DFT results

According to r2SCAN + Landauer transport, the (21-31) twin boundary in hcp Zr (remark: this method missed its lab check; may depend on the cell's size) has an area-normalized resistance of 2.92 fΩ m², a mean electron reflectance of 58.8 % and a Landauer conductance per unit cross-sectional area of 0.2014 ×10¹⁵ S/m².
At the r2SCAN + Landauer transport level, the TaN (33-65) twin boundary (WC type) (remark: this method missed its lab check on pure metals' clean boundaries; a lower structure may exist; sensitive to the cell, as the crystal has few channels) shows an area-normalized resistance of 75.2 fΩ m², a mean electron reflectance of 69.8 % and a Landauer conductance per unit cross-sectional area of 0.009284 ×10¹⁵ S/m².
At the r2SCAN + Landauer transport level, the (30-32)[1-210] symmetric tilt grain boundary of hcp Hf (remark: this method missed its lab check) shows an area-normalized resistance of 2.81 fΩ m², a mean electron reflectance of 59.1 % and a Landauer conductance per unit cross-sectional area of 0.2107 ×10¹⁵ S/m².
According to PBEsol + Landauer transport, a pair of C40-VSi2(0001) leads joined through 7 × 10¹⁴ atoms cm⁻² of oxygen (listed from the bottom up, close-packed rows parallel) (remark: the same calculation in r2SCAN missed its lab check on sharp joins of pure metals; an idealized interface; its magnetic state is unsure; a lower structure may exist) has an area-normalized resistance of 3.16 fΩ m², a mean electron reflectance of 58.0 % and a Landauer conductance per unit cross-sectional area of 0.1837 ×10¹⁵ S/m².
According to PBEsol + Landauer transport, the hcp Ru(0001) / 4 atomic planes of hcp Ti(0001) / CsCl-type RuAl(110) junction (listed from the bottom up, matched at 12:10:6 surface cells, strained by up to 3.7%, each crystal's close-packed rows turned from the last one's by 27° then 21°) (remark: the same calculation in r2SCAN missed its lab check on sharp joins of pure metals; an idealized interface) has an area-normalized resistance of 2.62 fΩ m², an average reflection probability R for electrons incident from the lower Ru side of 81.8 %, a R̄ (incident from the upper RuAl) of 77.8 % and a Landauer conductance per unit cross-sectional area of 0.3042 ×10¹⁵ S/m².